DFT results

crystal, space group, system, functional, remark, isotropic hfcc for ¹⁹⁵Pt [MHz]
zincblende GaAs, F-43m, "Pt dopant on a Ga site (PtGa), charge -2, spin 1/2, about Cs symmetry, nucleus: Pt with 4 As at 2.41 to 2.42 Å, part of the defect and with the most spin", HSE06, "transition-metal guests' couplings missed their lab check; much of the isotropic part may be the PAW potential's error; the orbital term is left out, and may be large", -168